DFT results

Task: estimate the PBEsol result for orthorhombic intermetallic FeCu₃ (Cmcm).
Answer: formation energy from the elements 0.19 eV atom⁻¹